First-principles data

- LaCu16Ga8Al7Te32 (space group P-4, no. 81): HSEsol formation energy from the elements -0.46 eV/atom
- PaPt (space group Pm-3m, no. 221): DFT-r2SCAN V/N 21.4 Å³/atom